DFT results

bare Ta(110) facet, reaction WF5* → WF4* + F* (further dissociation; following WF6 → WF5* + F*; the grafted W is bonded to four Ta of the surface), 1.23 nm² simulation cell by r²SCAN+rVV10 (remark: the starting surface has a lower form) -> R(W-F) in the transition-state geometry, bond broken 2.16 Å, lower limit of the transition-state imaginary frequency 27 cm⁻¹